When an m-Hf0.5Zr0.5O2 (010) slab in vacuum (P21/c, 6 cation layers) (Hf/Zr alternating plane by plane, after adsorption of 2 HF per side per 27 Å² cell) is calculated with r2SCAN+rVV10 (remark: the same calculation in HSE06 missed its lab check; sensitive to the arrangement of H; the k-mesh can miss a band edge), the ionisation energy (from the bulk band edge, mean of both faces) is 7.58 eV.
We ran one-shot HSE06 on r2SCAN+rVV10 orbitals and geometries on a free-standing (101) slab of tetragonal (P42/nmc) ZrO2 with 2 cation layers (indexing cell 3.6 Å × 3.6 Å × 5.2 Å, H2O uptake of 4 per 45 Å² per side) (remark: not checked against measurements; sensitive to the arrangement of H; the k-mesh can miss a band edge) and found that its ionisation energy (mean of both faces) is 6.80 eV, its electron affinity (mean of both faces) is 0.94 eV and its calculated band gap (counting any surface states) is 5.87 eV.
We ran r2SCAN+rVV10 on an m-HfO2 (111) slab in vacuum (P21/c, 5 cation layers) (with 1 adsorbed H2O per face in a 49 Å² surface unit cell) (remark: the same calculation in HSE06 missed its lab check; sensitive to the arrangement of H; the k-mesh can miss a band edge) and found that its ionisation energy (from the bulk band edge, mean of both faces) is 7.12 eV.
We ran one-shot HSE06 on r2SCAN+rVV10 orbitals and geometries on a freestanding (10-10)-oriented film of wurtzite ZnO (P63mc, 6 cation layers thick) (double-sided adsorption, 2 HF per side per (2×1) cell of 34 Å²) (remark: not checked against measurements; sensitive to the arrangement of H; the k-mesh can miss a band edge) and found that its ionisation energy (mean of both faces) is 9.21 eV, its electron affinity (mean of both faces) is 6.28 eV and its calculated band gap (counting any surface states) is 2.93 eV.
We ran one-shot HSE06 on r2SCAN+rVV10 orbitals and geometries on a free-standing (001) film of 6 cation layers cut from θ (C2/m) Al2O3 (indexed on a 11.8 × 2.9 × 5.6 Å cell, 2×1 cell, with 2 × (O replaced by 2 F) on each face per 34 Å² cell) (remark: not checked against measurements; the k-mesh can miss a band edge) and found that its ionisation energy (mean of both faces) is 11.07 eV, its electron affinity (mean of both faces) is 4.22 eV and its calculated band gap (counting any surface states) is 6.85 eV.